Simulation summary

formula, space group, case, theory, remark, result
Mn23Si6, No. 225, pressurized to 1.5 GPa, BEEF-vdW, doubtful, density of states within about 0.4 eV of the Fermi level 1.002 states/eV per atom; spin polarisation near the Fermi level 7.76 %; largest spin moment on one atom 3.352 μB
SrMoW5S8, P1, at 15 GPa, SCAN+rVV10, -, density of states within about 0.4 eV of the Fermi level 0.411 states/eV per atom
ZrTeSe, No. 1, "ordering with P1 symmetry, 54% of pairs unlike", HSE06, -, density of states within about 0.4 eV of the Fermi level 0.249 states/eV per atom
IrRh5Al8, P2/m, -, OFR2, -, density of states within about 0.4 eV of the Fermi level 0.423 states/eV per atom
ordered Ti0.8Zr0.2Se2, No. 164, sheared by +2.25% between the [1-100] and [11-20] axes, LDA, -, density of states within about 0.4 eV of the Fermi level 0.395 states/eV per atom
Co2Sn3, No. 116, -1% isotropic strain within the (001) plane, PBEsol, -, "density of states within about 0.4 eV of the Fermi level 0.722 states/eV per atom; mean in-plane stress, positive in tension -2.142 GPa"
LaCe2Sn3Bi6, No. 12, -, r²SCAN+D3(BJ), -, density of states within about 0.4 eV of the Fermi level 1.348 states/eV per atom
CoNiCl6, No. 160, -, BEEF-vdW, "doubtful: the average over energy may be far from the value at the Fermi level itself, and can even change the other way", density of states within about 0.4 eV of the Fermi level 0.545 states/eV per atom
PdAuAl2, No. 123, -, r²SCAN+rVV10, -, density of states within about 0.4 eV of the Fermi level 0.225 states/eV per atom
Hf2V6SiGe3, C2, -, r2SCAN, -, density of states within about 0.4 eV of the Fermi level 0.820 states/eV per atom
MnFe2SiGe, Pm, -, HSE06, -, density of states within about 0.4 eV of the Fermi level 0.345 states/eV per atom; spin polarisation near the Fermi level -26.47 %; largest spin moment on one atom 3.921 μB
HfTa3SiC2, No. 63, lattice fixed to that of HfZr3SiC2, HSE06, -, density of states within about 0.4 eV of the Fermi level 0.363 states/eV per atom